DFT results

Calculations on Pm-3m PdCu3(110) on Fm-3m TiC(100) with r²SCAN+rVV10 yield a work of separation of 2.57 J/m², a shortest distance across of 1.93 Å and a contact potential of -0.18 eV.
Calculations on Si0.0625Ge0.9375/Si0.5625Ge0.4375 on Si0.0625Ge0.9375(001) with HSE06 + spin-orbit coupling yield an electron barrier from the first layer into the second of -0.396 eV, a hole barrier from the first layer into the second of 0.288 eV, a computed first layer's gap of 0.783 eV and a computed second layer's gap of 0.675 eV.
With r²SCAN with HSE06 band edges, we obtain for the IrSi/CdSe(0001) contact (remark: this method failed a lab check: a barrier's change between two contacts on one III–V crystal; this method failed a lab check: a barrier's change between two nitrides or other such compounds on Si or Ge) an electron barrier of 0.01 eV and a hole barrier of 1.41 eV.
With r²SCAN+rVV10, we obtain for monoclinic MoO2(010) on top of CuAl2(110) a work of separation of 2.49 J/m², a shortest distance across of 1.81 Å and a contact potential of 1.63 eV.
Calculations on Pnma YF3(010) on Fm-3m SnF3(110) with r²SCAN+rVV10 with HSE06 band edges yield a valence offset (film less substrate) of -2.58 eV and a conduction offset (film less substrate) of 3.76 eV.
With r2SCAN, we obtain for crystalline MoAlN2 on amorphous Al2O3 with 7 O/nm² between them (remark: a learned potential made the glass; this method failed its lab check) an effective work function of 5.444 eV.
Calculations on I4/mcm CuAl2(101) on Ia-3 La2O3(110) with r²SCAN+rVV10 yield a shortest distance across of 1.80 Å and an interface dipole of 3.63 eV.
Calculations on Pd3S(110) on top of InGaSb2(112) [zincblende (110)] with r²SCAN+rVV10 yield a shortest distance across of 2.44 Å and an interface dipole of 0.42 eV.
With r²SCAN+rVV10, we obtain for the MnP-type PtSi(011)/Au(001) interface a work of separation of 2.40 J/m², a work of adhesion (at most twice the metal's surface energy) of 2.40 J/m², a contact angle of 44 degrees and a spacing of 1.86 Å.
With r2SCAN, we obtain for Pt-for-Ni substitution at the NiSi2/Si interface, NiSi2(001) ∥ Si(001) (2D concentration of 1.69×10¹⁴ atoms per cm²) (remark: an idealized interface; this method failed its lab check) a segregation energy (from the interior of NiSi2) of -0.13 eV and a shift of the electron barrier (doped less clean) of -0.04 eV.
Calculations on monolayer TiS3 on a Ru(0001) electrode with r²SCAN+rVV10 (remark: the sheet didn't stay whole) yield a unrelaxed work of separation of 2.917 J/m², a spacing of 2.156 Å, a work function of the contact of 5.250 eV and a change of vacuum level on adding the sheet of -0.313 eV.
With r²SCAN+rVV10, we obtain for Pa-3 CuS2(110) on P63/mmc WS2(0001) a shortest distance across of 2.91 Å and an interface dipole of 0.17 eV.
Calculations on (100)-oriented PtGe2 contact on (001)-oriented germanium, with gallium substituted for germanium at the interface (2D concentration of 1.55×10¹⁴ atoms per cm²) with r2SCAN (remark: the contact is strongly strained; an idealized interface; this method failed its lab check) yield an energy relative to the main interface site (in place of Ge, in the interior of Ge) of 0.59 eV, an energy relative to the main interface site (in place of Ge, in the seventh atomic layer of Ge) of 0.64 eV, an energy relative to the main interface site (in place of Ge, in the third atomic layer of Ge) of 0.67 eV, an energy relative to the main interface site (in place of Ge, in the first atomic layer of Ge) of 0.52 eV, an energy relative to the main interface site (in place of Ge, in the first atomic layer of PtGe2) of 0.00 eV and an energy relative to the main interface site (in place of Ge, in the second atomic layer of PtGe2) of 0.19 eV.
With r²SCAN+rVV10, we obtain for the Li2WS4 homobilayer a normal stiffness of 31.0 GPa/nm, a shear stiffness of 7.5 GPa/nm and a gap between the layers' outermost nuclei of 2.783 Å.
Calculations on the ZnSe–GaAs0.8125Sb0.1875 heterointerface, pseudomorphic on GaAs(110) with HSE06 + spin-orbit coupling yield a hole barrier from the first layer into the second of -1.255 eV, a computed first layer's gap of 2.318 eV and a computed second layer's gap of 1.042 eV.
Calculations on Ba3As14(010) on top of CdBr2(0001) [4H polytype] with r²SCAN+rVV10 yield a work of separation of 0.05 J/m², a shortest distance across of 3.32 Å and an interface dipole of 0.76 eV.
With r²SCAN+rVV10, we obtain for P6/mmm SrPd5(11-21) on 4H SiC(10-10) (remark: this method failed a lab check: work of separation) a work of separation of 3.01 J/m².
Calculations on the KTa0.75Nb0.25O3–Ba0.5Sr0.5GeO3 heterointerface, pseudomorphic on SrTiO3(001) with a dielectric-dependent hybrid + spin-orbit coupling (remark: this method failed a lab check: barrier for electrons) yield an electron barrier from the first layer into the second of -1.585 eV.
Calculations on the In0.0625Al0.9375Sb–InAs0.875Sb0.125 heterointerface, pseudomorphic on GaSb(001) with HSE06 + spin-orbit coupling yield an electron barrier from the first layer into the second of -1.376 eV, a hole barrier from the first layer into the second of 0.109 eV, a computed first layer's gap of 1.402 eV and a computed second layer's gap of 0.135 eV.
Calculations on Zr5Te4(100) on top of MgSc2S4(110) with r²SCAN+rVV10 (remark: this method failed a lab check: work of separation) yield a work of separation of 0.57 J/m².
With r²SCAN+rVV10, we obtain for the rock salt-type ZrC(110)/Cu(111) interface a spacing of 1.72 Å.
Calculations on AlInP2(100) [zincblende (110)] covered by CuBr(110) with r²SCAN+rVV10 (remark: not checked against measurements) yield a valence offset (film less substrate) of 0.47 eV and a conduction offset (film less substrate) of -0.47 eV.
With r²SCAN+rVV10 with HSE06 band edges, we obtain for AlInAs2(100) [zincblende (110)] covered by CuBr(110), coincidence cell 3 (remark: this method missed its lab check) a valence offset (film less substrate) of -0.52 eV and a conduction offset (film less substrate) of 0.27 eV.
Calculations on NdMg2(111)/tetragonal ZrO2(101) with r²SCAN+rVV10 with HSE06 band edges (remark: this method failed a lab check: a barrier's change between two metals on one substrate; 4f levels left out) yield an electron barrier of 0.50 eV and a hole barrier of 5.19 eV.
Calculations on the Nb2PdTe6 homobilayer with r²SCAN+rVV10 (remark: this method failed a lab check: work of separation) yield a work of separation of 0.363 J/m².
With r²SCAN+rVV10, we obtain for Hf2Ge(112) on top of BeSe(110) a shortest distance across of 2.27 Å and an interface dipole of -1.72 eV.
With HSE06, we obtain for CuInS2(101) covered by ZnSiAs2(101), coincidence cell 2 (remark: this method missed its lab check) a valence offset (film less substrate) of -0.01 eV and a conduction offset (film less substrate) of 0.49 eV.
With r²SCAN+rVV10, we obtain for BaTe(100) on top of IrP3(100) a work of separation of 0.68 J/m², a shortest distance across of 2.53 Å and an interface dipole of -1.41 eV.
With r²SCAN+rVV10, we obtain for TiSi2(111) (Fddd) on top of trigonal SiO2(01-11) a shortest distance across of 1.64 Å.
With r²SCAN+rVV10 with HSE06 band edges, we obtain for the HfO2(210) (polar orthorhombic hafnia type)/Ni(111) interface an electron barrier of 2.65 eV. Experimentally, Ni on HfO2 has a Schottky barrier for electrons of 3.4 eV (ALD film on (100) Si, internal photoemission).
Calculations on the wolframite-type MgWO4(−111)/Mo(110) interface with r²SCAN+rVV10 (remark: this method failed a lab check: a work of adhesion's change between two substrates) yield a work of separation of 1.76 J/m², a work of adhesion (at most twice the metal's surface energy) of 1.76 J/m² and a contact angle of 118 degrees.
Calculations on InGa3N4(010) [wurtzite (11-20)] covered by Ca3Ti2O7(100) with r²SCAN+rVV10 with HSE06 band edges yield a valence offset (film less substrate) of -2.38 eV and a conduction offset (film less substrate) of -0.54 eV.